SG4 run on rhombohedral HgZrS2 in R-3m (remark: doubtful: the gap is so narrow that the bands may be inverted) finished: harmonic mean of the directional hole effective masses = 0.800 m₀
BLYP run on gamma-CuI in F-43m, (110) surface, 10.5 Å film finished: E_vac − E_VBM = 4.46 eV [measured: CuI (F-43m): ionisation energy 6 eV (photoemission threshold)]
SevenNet-l3i5+D3(BJ) (machine-learned potential) run on tetragonal MgRb2Cl2I2 in I4/mmm finished: isotropic shear modulus μ (Hill approximation) = 9.11 GPa, E_VRH = 23.87 GPa, elastic stiffness constant C11 = 37.38 GPa, elastic stiffness constant C12 = 19.83 GPa, elastic stiffness constant C13 = 9.91 GPa, elastic stiffness constant C33 = 35.72 GPa
DFT (LDA) run on Nb2Cr3Al in R-3m, neutral Nb-on-Cr antisite, 24-atom cell, from the pure elements (remark: doubtful: it includes the strain energy of another functional's geometry) finished: E_f = 0.25 eV
DFT-r2SCAN run on tetragonal Ru4MnV5 in P4/mmm, (110) facet, 8.3 Å thick finished: surface energy = 2.64 J/m²
DFT-PBEsol run on cubic CoO in Fm-3m finished: mean density of states in a window of roughly ±0.4 eV centred on EF = 1.528 states/eV per atom, elastic stiffness constant C44 = -39.85 GPa, maximum site-projected spin moment = 2.367 μ_B [measured: C44 83 GPa (rock salt, single crystal), ordered moment 3.8 μB (for Co, bulk)]
HSE12s run on monoclinic Ag2W5 in C2/m finished: theoretical VBM–CBM gap = 0.00 eV
DFT-r2SCAN run on MgTaIr2 in P4/mmm finished: mean density of states in a window of roughly ±0.2 eV centred on EF = 0.510 states/eV per atom, average vF = 6.175 10⁵ m/s
DFT-PBEsol run on orthorhombic VTaSi in Pnma finished: Debye temperature from elastic wave velocities = 484.1 K
r2SCAN+D3(BJ)-ATM run on tetragonal Al2Ga2InP5 in I-4m2 finished: static k value = 10.8
DFT-r2SCAN run on Mg3Cu2Zn2P4 in P-3m1 finished: mean density of states in a window of roughly ±0.4 eV centred on EF = 0.050 states/eV per atom
SG4 run on CaMgGa2 in Fm-3m, (110) surface, 7.3 Å film (remark: doubtful: it includes the strain energy of another functional's geometry) finished: surface energy = 0.83 J/m²
TM run on Hf6AlAs2 in P-62m, (10-10) surface, 6.3 Å film finished: vacuum work function = 3.86 eV
DFT-HSE06 run on cubic AgAuCa2 in Fm-3m, V_Au (q = 0) center, 32-atom simulation cell, with respect to the elemental phases (remark: doubtful: it includes the strain energy of another functional's geometry) finished: E_f = 1.71 eV
DFT-r2SCAN run on tetragonal Ba2Ca2SbBiS in I4mm, (100) facet, 5.2 Å thick finished: surface energy = 0.49 J/m²
DFT-r2SCAN run on cubic Sr4NaB3N6 in Im-3m, V_N (q = 0) center, supercell size: 28 atoms finished: total spin magnetic moment of the cell = 0.931 μ_B, maximum site-projected spin moment = 0.080 μ_B
TM run on CaCu4In in F-43m, Ti substituting for Ca, 1 in 4 (remark: doubtful: it includes the strain energy of another functional's geometry) finished: substitutional energy = 0.19 eV
optPBE-vdW run on orthorhombic MoTiW2Se8 in Pmm2, Te_Se center (next to 1 Ti and 2 W), 1 out of 16 (remark: doubtful: the average over energy may be far from the value at the Fermi level itself, and can even change the other way) finished: mean density of states in a window of roughly ±0.4 eV centred on EF = 0.340 states/eV per atom
DFT-PBEsol run on La6ZnGa5 in Immm, (100) surface, 7.9 Å film finished: theoretical VBM–CBM gap = 0.00 eV
DFT-HSE06 run on monoclinic SnAg3Sb in P2_1/m finished: atomic volume = 21.7 Å³ per atom
MACE-MPA-0+D3(BJ) (machine-learned potential) run on Be2Ge2PAs3 in C2 finished: atomic volume = 18.9 Å³ per atom
PET-OMat-S (machine-learned potential) run on tetragonal Ga4Pt4Ca3 in I-42m, Hg_Ga center, 1 out of 12 finished: substitutional energy = 1.14 eV
r2SCAN+SOC run on Ca6PdAu5 in Cmmm, (010) surface, 15.1 Å film finished: mean density of states in a window of roughly ±0.2 eV centred on EF = 0.598 states/eV per atom
PET-OMat-S+D3(BJ) (machine-learned potential) run on triclinic Zn7S6Te in P1, Cl_S center (site 5 of 6), 1 out of 12 finished: substitutional energy = 0.79 eV